Computed values

crystal & space group & system & functional & remark & result & lab value \\
\hline
V3AsO7 & R3m & - & DFT (r2SCAN) & - & max. atomic spin moment ms 1.910 Bohr magnetons & - \\
Hf2ZrO6 & Immm & - & DFT (PBE) & - & V/N 11.0 Å3/atom & - \\
cubic tungsten trioxide & - & (001) in-plane biaxial strain of -1% & GW (G₀W₀@PBE) & - & theoretical energy band gap 1.10 eV & unstrained WO3 (monoclinic, P21/c): band gap = 2.8 eV \\
TiVGe4 & F222 & - & DFT (PBE) & - & density 6.966 g/cm³; ⟨dNN⟩ 2.609 Å; cell parameter a 4.974 Å; b-axis lattice constant 8.550 Å; lattice parameter c 8.730 Å; mean distance between the vanadium site and the 10 closest atoms 2.761 Å & - \\
B2 LuAu & - & (111) in-plane biaxial strain of -2% & SCAN & - & N(E) within ~0.2 eV of EF 0.425 states/eV per atom; ⟨vF⟩ 8.262 10⁵ m/s; ΔE vs. the undeformed cell 11.46 meV atom⁻¹; half-trace of the in-plane stress tensor (compression negative) -4.019 GPa & - \\
Zr4AgCu & C2/m & - & DFT (PBEsol) & - & formation enthalpy -0.11 eV atom⁻¹ & - \\
Ni4GeSi3 & Pm & - & DFT (PBEsol) & - & V/N 12.3 Å3/atom & - \\
Ga5SbP2As4 & R3 & - & DFT (PBE) & doubtful: it includes the strain energy of another functional's geometry & formation enthalpy -0.16 eV atom⁻¹ & - \\
Pt2SiGe & Pmc21 & - & PET-OMat-S (machine-learned potential) & - & V/N 16.1 Å3/atom & - \\
MnSbS3 & R-3 & - & rVV10 & - & V/N 21.2 Å3/atom & - \\
diamond (carbon) & - & - & DFT (LDA) & - & theoretical energy band gap 4.16 eV & band gap = 5.47 eV (diamond II) \\
MnCoPtPd & Pmmm & - & MACE-MPA-0 (machine-learned potential) & - & formation enthalpy -0.17 eV atom⁻¹ & - \\
rocksalt titanium nitride & Fm-3m & under uniaxial strain of +1% in the [001] direction & DFT (PBE) & without LO-TO splitting & maximum zone-center phonon frequency (no LO-TO splitting) 515 cm-1 & - \\
CuAu-ordered InGaSb2 & - & - & revTPSS & - & V/N 31.9 Å3/atom & - \\
rutile GeO2 & P42/mnm & - & AM05 & - & bulk modulus 209 GPa & bulk modulus = 258 GPa (rutile, K' fixed at 7) \\
α-tungsten & - & - & DFT (LDA) & - & bulk modulus 347 GPa & bulk modulus = 300 GPa (single crystal, from elastic constants) \\